Computed values

compound & space group & system & method & computed minimum direct energy gap [eV] & lab value \\
\hline
Bi2S3 & R-3c & -0.8% uniaxial strain along [0001] & r²SCAN & 1.681 & Bi2S3 (Pnma): smallest direct gap 1.7 eV (electrodeposited film) \\